Calculated properties

PBEsol run on tetragonal SrHfO3 (space group I4/mcm), Ir substituting for Hf, 1 in 8 finished: cell spin magnetic moment = 1 μB, maximum site-projected spin moment = 0.497 μB
PBEsol run on Sn3GeS3Se5 (space group Pm), Ta substituting for Sn (next to 2 S and 4 Se), 1 in 6 (remark: doubtful) finished: cell spin magnetic moment = 0.419 μB, maximum site-projected spin moment = 0.197 μB
PBEsol+D3(BJ) run on trigonal Ga2B4As3Sb3 (space group P3m1, #156), neutral As vacancy (next to 1 B), 36-atom supercell (remark: doubtful) finished: cell spin magnetic moment = 0.999 μB
PBEsol run on rhombohedral aluminum carbide (space group R-3m, #166), Na dopant on an Al site (1-fold site), doped with 2.78% sodium (remark: doubtful: the moment doesn't fit the electron count, so bands are partly filled on this k-mesh) finished: cell spin magnetic moment = 1.155 μB, maximum site-projected spin moment = 0.279 μB
mBEEF run on LiNbO3-type zinc metatitanate, Mo dopant on a Zn site, sublattice concentration 1/8 finished: cell spin magnetic moment = 1.999 μB
PBEsol run on CdAs2 (space group I4122), W substituting for Cd, 1 in 8 (remark: doubtful: the moment doesn't fit the electron count, so bands are partly filled on this k-mesh) finished: cell spin magnetic moment = 1.839 μB, maximum site-projected spin moment = 0.922 μB
LAK run on rhombohedral K3Ag3As2 (space group R-3m, #166), Si dopant on an As site, sublattice concentration 1/8 finished: cell spin magnetic moment = 1 μB, maximum site-projected spin moment = 0.158 μB
r²SCAN+rVV10 run on InGa7Se6S2 (space group P3m1), Pb substituting for In, 1 in 4 (remark: doubtful: the moment doesn't fit the electron count, so bands are partly filled on this k-mesh) finished: cell spin magnetic moment = 0.778 μB, maximum site-projected spin moment = 0.159 μB